DFT results

| formula | symmetry | case | method | remark | result |
|---|---|---|---|---|---|
| tetragonal ScNb₂Si₂ | P4/mbm | neutral antisite Nb on the Sc sublattice, 30 atoms/cell | r2SCAN+D3(BJ)+SOC | doubtful | electronic density of states near the Fermi level (within about 0.4 eV) 0.390 states/eV per atom |
| monoclinic Sr₃Cu₉Al₂ | C2/m | Zn on the Cu site (4-fold site), sublattice concentration 1/18 | r2SCAN+rVV10 | - | electronic density of states near the Fermi level (within about 0.4 eV) 0.426 states/eV per atom |
| orthorhombic TaNbMoAl₉ | Fmm2 | neutral interstitial H atom, 36 atoms/cell | DFT (PBEsol) | - | electronic density of states near the Fermi level (within about 0.4 eV) 0.332 states/eV per atom |
| tetragonal NpPd₂Si₂ | I4/mmm | - | hybrid DFT (HSE06) | not the ground state | electronic density of states near the Fermi level (within about 0.4 eV) 0.484 states/eV per atom; spin polarization near the Fermi level -1.66 %; maximum site-projected spin moment 3.705 Bohr magnetons |
| trigonal Hf₂TaSnS₈ | P3m1 | - | HSE06+D3(BJ) | - | electronic density of states near the Fermi level (within about 0.4 eV) 0.153 states/eV per atom |
| cubic Hf₃Zn₃N | Fd-3m | Y on the Hf site, sublattice concentration 1/12 | DFT (r2SCAN) | doubtful: the average over energy may be far from the value at the Fermi level itself, and can even change the other way | electronic density of states near the Fermi level (within about 0.4 eV) 0.537 states/eV per atom |
| tetragonal Pd₃Ni | P4/mmm | - | DFT (PBEsol) | - | electronic density of states near the Fermi level (within about 0.4 eV) 1.455 states/eV per atom; spin polarization near the Fermi level -37.57 %; maximum site-projected spin moment 0.915 Bohr magnetons |
| Sr2Zn4Ga3Ge | C222 | neutral Ga-on-Zn antisite (site 3 of 3), 30-atom cell | DFT (PBEsol) | - | electronic density of states near the Fermi level (within about 0.4 eV) 0.333 states/eV per atom |
| ZrTiTa2Si8 | Amm2 | - | SCAN+rVV10 | - | electronic density of states near the Fermi level (within about 0.4 eV) 0.389 states/eV per atom |
| HfZr2Ti2N5 | I4mm | neutral Ti-on-Zr antisite (site 2 of 2), 50-atom cell | DFT (r2SCAN) | - | electronic density of states near the Fermi level (within about 0.4 eV) 0.400 states/eV per atom |
| tetragonal TiNb₃C₂N₂ | I4/mmm | Hf on the Nb site (next to 2 C and 4 N), sublattice concentration 1/12 | hybrid DFT (HSE06) | - | electronic density of states near the Fermi level (within about 0.4 eV) 0.318 states/eV per atom |
| monoclinic Rh₂AsBi | P2₁/c | - | hybrid DFT (HSE06) | - | electronic density of states near the Fermi level (within about 0.4 eV) 0.421 states/eV per atom |
| TiNiAl6 | C2 | - | TM | - | electronic density of states near the Fermi level (within about 0.4 eV) 0.413 states/eV per atom |
| trigonal Zr₃IrRhAuZn₃ | P3 | Fe on the Ir site, sublattice concentration 1/6 | r2SCAN+rVV10 | - | electronic density of states near the Fermi level (within about 0.4 eV) 0.598 states/eV per atom |
| tetragonal ScIr₂In | P4/mmm | - | MVS | - | electronic density of states near the Fermi level (within about 0.4 eV) 0.209 states/eV per atom |
| RuCo5Ni4 | Pm | Mn substituting for Co (site 3 of 5), 20% Mn | DFT (r2SCAN) | - | electronic density of states near the Fermi level (within about 0.4 eV) 0.857 states/eV per atom; spin polarization near the Fermi level -42.53 %; cell spin magnetic moment 14.33 Bohr magnetons; maximum site-projected spin moment 3.472 Bohr magnetons |
| rhombohedral Hf₄InTe₈ | R-3m | neutral Te interstitial, 52 atoms/cell | optB88-vdW | - | electronic density of states near the Fermi level (within about 0.4 eV) 0.359 states/eV per atom |
| tetragonal RhPtNi₂Ge₂ | P4mm | neutral antisite Rh on the Ni sublattice, 24 atoms/cell | DFT (PBEsol) | - | electronic density of states near the Fermi level (within about 0.4 eV) 0.544 states/eV per atom |
| MoSi2-type Ti₂Pd | - | - | SCAN+rVV10 | - | electronic density of states near the Fermi level (within about 0.4 eV) 0.685 states/eV per atom |
| orthorhombic Y₄CoGa₃ | Pmm2 | neutral antisite Co on the Ga sublattice (site 2 of 3), 32 atoms/cell | DFT (r2SCAN) | - | electronic density of states near the Fermi level (within about 0.4 eV) 0.929 states/eV per atom |
| tetragonal Sc₂HfIn | P4/mmm | Zr on the Sc site, sublattice concentration 1/16 | DFT (PBEsol) | - | electronic density of states near the Fermi level (within about 0.4 eV) 0.986 states/eV per atom |
| monoclinic MoRuRhCo | Pm | neutral Ru vacancy defect (next to 2 Co, 4 Mo, 4 Rh and 2 Ru), 32 atoms/cell | hybrid DFT (HSE06) | - | electronic density of states near the Fermi level (within about 0.4 eV) 0.525 states/eV per atom |
| monoclinic LaPd | P2₁/m | - | optB88-vdW | - | electronic density of states near the Fermi level (within about 0.4 eV) 0.797 states/eV per atom |
| triclinic Y₂ZnSn | P-1 | In on the Sn site, sublattice concentration 1/8 | hybrid DFT (HSE06) | - | electronic density of states near the Fermi level (within about 0.4 eV) 0.700 states/eV per atom |
| Sc3Ir3Ge2Si | P31m | Pt substituting for Ir, 1 in 9 | DFT (PBEsol) | - | electronic density of states near the Fermi level (within about 0.4 eV) 0.377 states/eV per atom |
| Zr5Pb3Sn | P63/mcm | In substituting for Sn, 1 in 4 | DFT (r2SCAN) | - | electronic density of states near the Fermi level (within about 0.4 eV) 0.584 states/eV per atom |
| monoclinic MoReS₃Te | Pm | - | hybrid DFT (HSE06) | - | electronic density of states near the Fermi level (within about 0.4 eV) 0.312 states/eV per atom |
| Heusler HfCu₂Al | Fm-3m | Zn on the Cu site, sublattice concentration 1/16 | DFT (r2SCAN) | - | electronic density of states near the Fermi level (within about 0.4 eV) 0.293 states/eV per atom |
| NbWV2S8 | Pmm2 | neutral S vacancy (next to 1 V and 2 W), 24-atom cell | rVV10 | - | electronic density of states near the Fermi level (within about 0.4 eV) 0.495 states/eV per atom; spin polarization near the Fermi level -11.49 %; cell spin magnetic moment 4.302 Bohr magnetons; maximum site-projected spin moment 0.988 Bohr magnetons |
| Ca2Au3Ga4Al | P-4m2 | - | r2SCAN+rVV10 | - | electronic density of states near the Fermi level (within about 0.4 eV) 0.389 states/eV per atom |
| TiTa | P4/mmm | - | DFT (PBEsol) | - | electronic density of states near the Fermi level (within about 0.4 eV) 1.649 states/eV per atom |
| 1T-VS₂ | - | - | r2SCAN+D3(BJ) | - | electronic density of states near the Fermi level (within about 0.4 eV) 0.545 states/eV per atom; spin polarization near the Fermi level 67.88 %; maximum site-projected spin moment 1.084 Bohr magnetons |